Computed values

Crystal & Space group & Method & Density [g/cm³] & Mean distance to the nearest neighbour [Å] & Lattice constant a [Å] & Lattice constant c [Å] & Mean distance from the Nb site to its 8 nearest neighbours [Å] \\
\hline
NbZr$_{2}$O$_{6}$ & P-3m1 & GGA-PBE & 6.271 & 2.183 & 3.592 & 8.798 & 2.174 \\